Computed values

HISS run on baddeleyite-type HfO₂, substitutional gold impurity at the hafnium site (Au_Hf), overall spin moment 0 μB when the defect charge is -1, 1 μB when it is -2 (remark: the host also self-traps holes; such values missed their lab check) finished: vertical optical emission energy, defect to valence band, charge -2 before capture = 2.43 eV, vertical photoionization energy for hole emission from charge state -1 = 5.48 eV